{"formula": "zinc-blende GaAs", "sg": "F-43m", "case": "Cu on Ga's site next to S on As's site, charge -1, atom: As with 1 Cu at 2.37 Å and 3 Ga at 2.42 to 2.43 Å, 2.4 Å from the defect", "xc": "r2SCAN ΔSCF", "remark": "such values missed their lab check; one k-point can split like atoms by about 0.3 eV", "As 3d core-level binding energy shift from the defect-free crystal [eV]": -0.69, "initial-state term of ΔE_B(As 3d) (defective minus perfect crystal) [eV]": -0.70, "ΔE_B(As 3d) due to final-state effects (vs. the pristine host) [eV]": 0.01}